Relaxed structures from a DFT study of Sr on Hf's site next to Ta on Hf's site in HfO2 (P21/c)

They can include metastable forms, forms that only their symmetry keeps from distorting, and reference structures, such as a clean host or a free molecule. Many lattices were held, and may come from another functional. Learned potentials proposed many of the starting structures, and made any amorphous part.

A supercell with the defect (46 Hf, 96 O, 1 Sr and 1 Ta atoms, net moment 1 μB), relaxed in HSE06:
144
Lattice="-4.2489 10.3633 -5.2169 4.2489 10.3633 5.2169 11.0918 -5.1816 -5.2374" pbc="T T T"
Sr 7.833 5.275 -8.961
O 6.069 6.59 -7.842
O 6.518 3.703 -7.67
O 6.7 9.052 -7.736
O 8.495 11.236 -7.071
O 8.483 0.865 -7.044
O 3.34 6.019 -7.028
Hf 5.099 4.967 -6.762
O 8.542 6.064 -6.817
Hf 5.098 10.13 -6.766
Hf 7.285 2.35 -6.308
Hf 7.29 7.537 -6.299
Hf 2.225 7.552 -6.336
O 9.015 -1.702 -6.032
O 9.025 3.442 -6.045
O 3.901 3.464 -6.008
O 3.926 8.623 -6.041
O -1.233 8.652 -6.016
O 9.025 8.663 -6.026
O 10.83 -3.843 -5.456
O 0.652 6.41 -5.367
O 5.723 11.613 -5.352
O 5.735 1.249 -5.338
O 10.854 1.251 -5.348
O 5.728 6.422 -5.289
O 10.9 6.462 -5.309
O 10.852 11.56 -5.348
O 0.598 11.654 -5.327
O 6.224 3.921 -5.088
O 1.119 9.104 -5.141
O 6.207 9.108 -5.119
O 8.043 1.716 -4.406
O 2.92 6.911 -4.417
O 8.012 6.958 -4.354
O 2.926 12.086 -4.436
O 8.03 12.059 -4.448
O -2.031 12.288 -4.43
Hf -0.403 7.848 -4.249
Hf 4.655 13.161 -4.159
Hf 9.729 13.152 -4.157
Hf 9.8 -2.42 -4.139
Hf 4.661 2.805 -4.146
Hf 9.75 2.805 -4.139
Hf 4.646 7.989 -4.142
Hf 9.752 7.997 -4.138
Ta -0.457 13.231 -4.147
Hf 6.888 0.195 -3.699
Hf 11.971 0.214 -3.716
Hf 1.792 5.374 -3.694
Hf 6.869 5.407 -3.696
Hf 12 5.41 -3.685
Hf 1.733 10.608 -3.719
Hf 6.861 10.571 -3.706
Hf 11.981 10.565 -3.709
Hf 6.878 15.755 -3.713
O 8.609 -0.885 -3.424
O 3.495 4.314 -3.407
O 8.598 4.334 -3.443
O 3.451 9.503 -3.434
O 8.586 9.5 -3.417
O 3.477 14.674 -3.435
O 8.574 14.673 -3.434
O -1.123 9.503 -3.328
O 10.422 1.328 -2.75
O 10.413 11.629 -2.754
O 0.192 11.826 -2.76
O 5.315 1.326 -2.725
O 0.226 6.526 -2.731
O 5.299 6.529 -2.711
O 10.412 6.514 -2.731
O 5.298 11.69 -2.745
O 5.303 16.878 -2.744
O 5.791 -1.344 -2.517
O 0.688 3.849 -2.496
O 5.792 3.849 -2.484
O 10.878 3.842 -2.511
O 5.766 9.03 -2.512
O 10.905 9.016 -2.519
O 0.723 9.098 -2.457
O 0.664 14.239 -2.508
O 5.782 14.194 -2.516
O 7.614 0.847 -1.81
O 2.498 0.865 -1.788
O 2.511 6.04 -1.803
O 7.595 6.032 -1.786
O 12.728 6.064 -1.832
O 2.473 11.236 -1.827
O 7.611 11.232 -1.822
O 2.505 16.398 -1.799
Hf 4.204 10.159 -1.553
Hf 4.232 15.311 -1.562
Hf 4.217 -0.215 -1.538
Hf -0.905 4.952 -1.521
Hf 4.252 4.992 -1.534
Hf 9.331 4.972 -1.539
Hf 9.335 10.149 -1.548
Hf -0.894 15.327 -1.504
Hf -0.903 10.19 -1.371
Hf 1.335 2.392 -1.095
Hf 6.452 2.362 -1.105
Hf 11.542 2.372 -1.109
Hf 1.338 7.524 -1.059
Hf 6.445 7.567 -1.091
Hf 11.561 7.56 -1.09
Hf 6.453 12.738 -1.092
Hf 1.344 12.765 -1.079
Hf 1.282 17.927 -1.108
O 8.155 3.449 -0.831
O 3.121 3.472 -0.805
O 13.171 3.505 -0.817
O 8.159 8.64 -0.817
O 3.026 8.651 -0.811
O 3.062 13.818 -0.822
O 4.887 6.438 -0.108
O 9.988 6.44 -0.129
O 4.88 11.62 -0.142
O 0.113 19.311 -0.048
O 0.265 3.936 0.111
O 5.335 3.914 0.147
O 10.444 3.924 0.098
O 0.237 9.105 0.148
O 5.345 9.114 0.085
O 10.469 9.107 0.093
O 0.261 14.272 0.115
O 5.362 14.286 0.105
O 2.082 6.887 0.786
O 7.178 6.926 0.808
O 12.299 6.901 0.787
O 2.101 12.078 0.795
O 7.185 12.086 0.801
O 2.046 17.313 0.818
Hf 3.796 8.001 1.071
Hf 8.908 7.989 1.068
Hf 3.806 13.164 1.074
Hf 6.022 5.42 1.537
Hf 6.01 10.578 1.509
O 2.686 4.321 1.755
O 2.609 9.48 1.813
O 7.736 9.499 1.804
O 2.637 14.688 1.793
O 4.441 6.536 2.494
O 4.468 11.699 2.455
O 4.939 9.039 2.671
Hf 3.354 10.142 3.692
